DFT results

Within MS2, In2AuTi (P4/mmm) (-1.2% strain applied along the [001] axis) is found to have a density of states within about 0.2 eV of the Fermi level of 0.531 states/eV per atom, a mean Fermi velocity of 4.540 10⁵ m/s, an energy relative to the unstrained cell of 0.998 meV/atom and a uniaxial stress, positive in tension of -1.321 GPa. Within PBEsol, Ta2CN (P3m1) (-3% (0001) biaxial strain) is found to have a density of states within about 0.2 eV of the Fermi level of 0.542 states/eV per atom, a mean Fermi velocity of 3.865 10⁵ m/s, an energy relative to the unstrained cell of 21.22 meV/atom and a mean in-plane stress, positive in tension of -9.472 GPa. Within mTASK, Bi2GaBaLi (I-4m2) is found to have a density of states within about 0.2 eV of the Fermi level of 0.020 states/eV per atom. Within HSE06, AlNiRuTi (F-43m) (in the HfRuNiAl lattice) is found to have a density of states within about 0.2 eV of the Fermi level of 0.259 states/eV per atom, a spin polarisation near the Fermi level of 100 % and a largest spin moment on one atom of 0.917 μB. Within r2SCAN, Pd4Ti (I4/m) (in the CrPd4 lattice) is found to have a density of states within about 0.2 eV of the Fermi level of 0.956 states/eV per atom. AuGeAs2 (C2/m) (+1.5% biaxial strain in the (010) plane, other dimensions held) was studied in HSE06, where its density of states within about 0.2 eV of the Fermi level equals 0.272 states/eV per atom, its mean Fermi velocity equals 9.901 10⁵ m/s, its energy relative to the unstrained cell equals 5.168 meV/atom and its mean in-plane stress, positive in tension equals 2.606 GPa. Ga2AuZr (P4/mmm) was studied in HSE06, where its density of states within about 0.2 eV of the Fermi level equals 0.274 states/eV per atom, its mean Fermi velocity equals 8.202 10⁵ m/s, its shear modulus (Hill average) equals 55.22 GPa, its Young's modulus (Hill average) equals 144.2 GPa, its elastic constant C11 equals 182.3 GPa and its elastic constant C12 equals 109.4 GPa. Ga2Cu4Y (I4/mmm) was studied in PBEsol, where its density of states within about 0.2 eV of the Fermi level equals 0.338 states/eV per atom, its shear modulus (Hill average) equals 49.99 GPa, its Young's modulus (Hill average) equals 131.8 GPa, its elastic constant C11 equals 209.0 GPa, its elastic constant C12 equals 92.16 GPa and its elastic constant C13 equals 62.49 GPa. Within TPSS, fluorite-type Ga2Pt (Fm-3m) is found to have a density of states within about 0.2 eV of the Fermi level of 0.385 states/eV per atom and a mean Fermi velocity of 10.48 10⁵ m/s. Within PBEsol, MoAl5 (Amm2) is found to have a density of states within about 0.2 eV of the Fermi level of 0.461 states/eV per atom, a shear modulus (Hill average) of 31.56 GPa, a Young's modulus (Hill average) of 86.94 GPa, a Drude plasma energy (mean over directions) of 5.732 eV, a resistivity times mean free path, ρλ (mean over directions) of 10.83 10⁻¹⁶ Ω m² and a Poisson's ratio (Hill average) of 0.378. NiSbSe (Pmn2_1) was studied in PBEsol, where its density of states within about 0.2 eV of the Fermi level equals 0.561 states/eV per atom, its shear modulus (Hill average) equals 44.07 GPa, its Young's modulus (Hill average) equals 115.9 GPa, its Drude plasma energy (mean over directions) equals 4.293 eV, its resistivity times mean free path, ρλ (mean over directions) equals 13.17 10⁻¹⁶ Ω m² and its Poisson's ratio (Hill average) equals 0.315. Within LDA, SnSi4C (Imm2) is found to have a density of states within about 0.2 eV of the Fermi level of 0.241 states/eV per atom.